Computed values

Q: What does r²SCAN give for a (100)-oriented W2HfO8 surface (space group #198)?
A: The specific surface energy is 0.64 J m⁻².

Task: estimate the r²SCAN result for a (0001)-oriented EuPr surface (space group #187).
Answer: specific surface energy 0.65 J m⁻²

Q: What does r²SCAN give for the (221) surface of PaOs (space group Pm-3m) (remark: perhaps lowered by a distortion)?
A: The specific surface energy is 1.08 J m⁻².

Task: estimate the r2SCAN+rVV10 result for a (100)-oriented SnLa2Te surface (space group #141).
Answer: specific surface energy 0.68 J m⁻²

Q: What does r²SCAN give for a (111)-oriented CrSc16Mg7O32 surface (space group #215) (remark: may be polar)?
A: The specific surface energy is 1.70 J m⁻².

Task: estimate the r²SCAN result for a (11-1)-oriented triclinic Mo2Ag2O7 surface.
Answer: specific surface energy 0.39 J m⁻²

Q: What does GGA-PBEsol give for a (11-23)-oriented NiAs-type TiSb surface?
A: The specific surface energy is 1.32 J m⁻².

Task: estimate the r2SCAN+D4 result for a (20-1)-oriented As2TeS6 surface (space group #12).
Answer: specific surface energy 0.15 J m⁻²

Q: What does r2SCAN+U+rVV10 give for the (001) surface of CuAs2O6 (space group C2/m)?
A: The specific surface energy is 0.95 J m⁻².

Task: estimate the r²SCAN result for the (401) surface of Mg7Pd2Ga2 (space group C2/m).
Answer: specific surface energy 0.82 J m⁻²

Task: estimate the r2SCAN+rVV10 result for a (111)-oriented AuCuSc2 surface (space group #123).
Answer: specific surface energy 1.49 J m⁻²

Task: estimate the r²SCAN result for a (201)-oriented PbBe2Zr2 surface (space group #127).
Answer: specific surface energy 1.58 J m⁻²

Q: What does r²SCAN give for a (201)-oriented VTa2B2 surface (space group #127)?
A: The specific surface energy is 3.44 J m⁻².

Q: What does r²SCAN give for a (110)-oriented RuTcV2 surface (space group #225)?
A: The specific surface energy is 2.90 J m⁻².

Task: estimate the r2SCAN+rVV10 result for a (40-1)-oriented ordered Mg0.5Cd0.5Te0.75Se0.25 surface (space group #8).
Answer: specific surface energy 0.48 J m⁻²

Q: What does r2SCAN+rVV10 give for a (012)-oriented α-Zn2BaAs2 surface (space group #62)?
A: The specific surface energy is 0.85 J m⁻².